DFT results

r2SCAN+rVV10 gives a shorted FeCAP made of (001)-oriented Pca21 Hf₀.₅Zr₀.₅O₂ and W(110) electrodes (8 cation planes thick, ordered alloy, bcc W strained to fit the film, abrupt single-domain model, polarization counted from cubic fluorite, with Nb in place of all the outermost cations and 1/2 O added for each outermost cation at its top interface, at the top electrode) (remark: this method missed its lab check; includes any change in the interface's bonding) a change in electron Schottky barrier height on polarization reversal (P away from minus toward the electrode) of 0.08 eV and a λ_eff of the electrode/film interface of 0.006 Å.